First-principles data

At the r2SCAN+U level, Co3Cr4(PO4)6 in P-1 shows an average on-site IFC (Co) of 170 N/m, an average on-site IFC (Cr) of 368 N/m, an average on-site IFC (P) of 990 N/m and an average on-site IFC (O) of 363 N/m.
According to r2SCAN meta-GGA, ZrSe in Pnma has an average on-site IFC (Zr) of 158 N/m and an average on-site IFC (Se) of 142 N/m.